{"compound": "InGaZnO₄ in the amorphous state", "system": "O atom (bonded to 1 Ga and 3 Zn; 2.92 Å from the defect) at an O vacancy holding one H (charge +1; as H on metal; the missing O was bonded to 3 In and 1 Zn; nearest metals Zn at 1.8 Å, In at 2.2 Å, In at 2.3 Å, In at 2.5 Å and Zn at 3.0 Å)", "method": "LAK on r2SCAN geometries", "remark": "such values missed their lab check; a learned potential made the glass; the sign means little, as η is near 1", "nuclear quadrupole coupling constant C_Q of ¹⁷O [MHz]": -1.68}